Calculated properties

We ran MACE-MPA-0 (machine-learned potential) on Pd3Tl2SeS in R3m and found that its enthalpy of formation is -0.3 eV/atom.

We ran EAM (force field) on PtPdNi5 in Imm2 and found that its cell volume per atom is 12 Å3/atom.

We ran MACE-MPA-0 (machine-learned potential) on Ir2Ni2GeSi in P4mm and found that its G_VRH is 50.23 GPa, its Hill-averaged Young's modulus is 140.1 GPa, its elastic modulus C11 is 277.7 GPa, its elastic modulus C12 is 220.4 GPa, its elastic modulus C13 is 163.8 GPa and its elastic modulus C33 is 349.8 GPa.

We ran r2SCAN on InAl2P2As in P3m1 and found that its enthalpy of formation is -0.6 eV/atom.

We ran r2SCAN on AgGaS2 in R3m and found that its hole effective mass mh* harmonically averaged over directions is 0.613 m₀ and its median energy of optical transitions is 5.190 eV.

We ran r²SCAN+rVV10 on Ti2CoNiGe2 in Pmc21 and found that its enthalpy of formation is -0.6 eV/atom.

We ran HSE06+D3(BJ) on C4H20Cl6Ir2O6 in P-1 and found that its calculated energy gap is 3.7 eV.

When Sc2Te in P63mc is calculated with SevenNet-l3i5 (machine-learned potential), the elastic modulus C44 is 31.91 GPa, the polycrystalline Poisson's ratio ν (Hill average) is 0.286, the longitudinal sound velocity vl (polycrystalline) is 4.069 km s⁻¹, the isotropic aggregate VS is 2.227 km s⁻¹ and the θD from the mean sound velocity is 249.2 K.

When CsMnCl3 in Pm-3m (+3% biaxial strain in the (001) plane) is calculated with PET-OMat-S (machine-learned potential), the total energy per atom referenced to zero strain is 7.492 meV/atom and the ⟨σ∥⟩ (tension positive) is 1.363 GPa.

When Hf5Cr in Cmmm is calculated with LAK (remark: doubtful: it includes the strain energy of another functional's geometry), the enthalpy of formation is 0.2 eV/atom.

We ran HSE06 on rhombohedral LaGaO3 (+1.8% shear deformation between [0001] and [1-100]) and found that its calculated direct band gap is 5.598 eV, its total energy per atom referenced to zero strain is 0.956 meV/atom and its shearing stress is 1.474 GPa. When unstrained LaGaO3 (orthorhombic perovskite, Pnma) is measured, the band gap is 4.4 eV.

We ran r2SCAN on Al6N2P3As in P3m1 (at 4 gigapascals) and found that its a-axis length is 3.589 Å, its lattice parameter c is 17.82 Å, its D_calc is 2.989 g/cm3, its mean nearest-neighbour distance is 2.112 Å, its shortest P–X distance (X in the first shell) is 2.258 Å and its longest center-to-vertex distance in the P coordination polyhedron is 2.336 Å.

We ran HSE06 on MgNb2Pt9 in P4/mmm and found that its calculated energy gap is 0.0 eV.

We ran PET-OMat-S (machine-learned potential) on MnP-type PdSi in Pnma and found that its enthalpy of formation is -0.5 eV/atom. Experimentally, it has a formation enthalpy of -57.8 kJ/mol.

We ran GW (G₀W₀@r²SCAN) on La6SbPO6 in Cm and found that its calculated energy gap is 1.8 eV.

We ran TM on Ti3Cu2In3 in P-62m (biaxially strained by +0.8% in the (0001) plane) and found that its DOS within ~0.2 eV of EF is 0.744 states/eV per atom, its spin polarization near EF is -34.12 % and its largest local magnetic moment (spin contribution) is 0.160 μ_B.

When Sc2S3 in Fddd (biaxially strained by +2.4% in the (001) plane) is calculated with HSE06, the a-axis length is 7.595 Å, the unit-cell parameter b is 10.66 Å, the lattice parameter c is 21.84 Å, the D_calc is 2.795 g/cm3, the mean nearest-neighbour distance is 2.561 Å and the shortest Sc–X distance (X in the first shell) is 2.555 Å. As measured, unstrained Sc2S3 (orthorhombic, Fddd) has a density of 2.91 g/cm³ (298 K).

When Hf9Ta2NbO3 in P-3m1 (-2.25% strain along [0001], no Poisson relaxation) is calculated with r2SCAN, the mean nearest-neighbour distance is 2.374 Å, the shortest O–X distance (X in the first shell) is 2.196 Å and the longest center-to-vertex distance in the O coordination polyhedron is 2.199 Å.

We ran r2SCAN on WSnPt2S8 in C2/m and found that its mean distance between the tungsten site and the 6 closest atoms is 2.416 Å.

We ran r2SCAN on V4Mo3Ir in P4/mmm and found that its D_calc is 9.987 g/cm3, its mean nearest-neighbour distance is 2.628 Å, its a-axis length is 3.047 Å, its lattice parameter c is 12.24 Å and its mean distance between the iridium site and the 8 closest atoms is 2.672 Å.

We ran PBEsol on MgZrPdAg in F-43m (in the MgZrPdZn lattice) and found that its DOS within ~0.2 eV of EF is 0.743 states/eV per atom, its average Fermi velocity is 4.081 10⁵ m/s, its G_VRH is 38.70 GPa, its Hill-averaged Young's modulus is 106.6 GPa, its elastic modulus C11 is 176.6 GPa and its elastic modulus C12 is 129.4 GPa.

We ran PET-OMat-S (machine-learned potential) on PrPtPdAl in P63mc and found that its lowest optical-branch frequency at the BZ center (negative for an imaginary mode) is 53.01 cm-1.

We ran PET-OMat-S (machine-learned potential) on InGa5P6 in Pmm2 and found that its enthalpy of formation is -0.4 eV/atom.

When Fe2Ir2Pd3 in R3m is calculated with HSEsol, the DOS within ~0.2 eV of EF is 0.505 states/eV per atom, the spin polarization near EF is -39.61 % and the largest local magnetic moment (spin contribution) is 3.498 μ_B.